With PBE, we obtain for TbRhSi₃ (terbium rhodium silicide) (space group I4mm, tetragonal) (biaxially strained by +1.5% in the (001) plane) an εzz (z normal to the (001) plane) of -1.248 %.